Calculations on the complex formed by Zn replacing Sn and Nb replacing Sn in cassiterite (SnO₂) (q = +1, S = 1, approximate C1 symmetry) with PBEsol on HSE06 geometries (remark: not a gapped ground state in this method) yield a net spin on all the Nb atoms of 0.00 electrons, a net spin on all the O atoms of 2.04 electrons, a net spin on all the Sn atoms of -0.05 electrons and a net spin on all the Zn atoms of 0.01 electrons.